Crystal; Space group; Case; Functional; Remark; Result; expt.
Y2O; No. 164; cell parameters taken from Sc2O; SCAN+rVV10; -; calculated bandgap 0.00 eV; -
YFe2GeP; I4mm; -2.4% uniaxial strain along [110]; r²SCAN; -; strain averaged over the two transverse directions 0.645 %; -
ScNi2TaO6; R3; -; HSE06; -; calculated bandgap 4.72 eV; -
Mg2MoN3; No. 15; -; SevenNet-l3i5 (machine-learned potential); -; enthalpy of formation -0.75 eV atom⁻¹; -
RbCuGeF6; No. 149; -; r²SCAN; -; V/N 16.9 Å³ per atom; -
AmO2; No. 136; -; GGA-PBEsol; -; "density ρ 10.42 g/cm^3; mean distance to the closest neighbouring atom 2.173 Å; unit cell dimension a 4.991 Å; unit-cell edge length c 3.521 Å; shortest distance between americium and a neighbouring atom 2.173 Å"; AmO2 (Fm-3m): density 11.7 g/cm³ (printed as specific gravity)
Rh; Fm-3m; -; r2SCAN+SOC; -; average DOS within approximately ±0.2 eV of the Fermi level 1.254 states/eV per atom; -
Nb3SnO8; No. 3; -; LDA; doubtful: it includes the strain energy of another functional's geometry; enthalpy of formation -2.73 eV atom⁻¹; -